CTi₂ (space group No. 164); LDA; calculated electronic band gap: 0.00 eV
ordered Zr₀.₅Ti₀.₅Se₂ (space group No. 2); AM05 (remark: doubtful: the gap is so narrow that the bands may be crossed or inverted); calculated electronic band gap: 0.12 eV
ordered Mg₀.₈Zn₀.₂Se (space group No. 160), +3% uniaxial strain along [1-100], other dimensions held; HSE06; calculated electronic band gap: 2.79 eV
beta′-molybdenum trioxide (space group No. 14); vdW-DF2; calculated electronic band gap: 1.72 eV; vs experiment: MoO3 (Pnma): optical gap = 3.05 eV (approximate)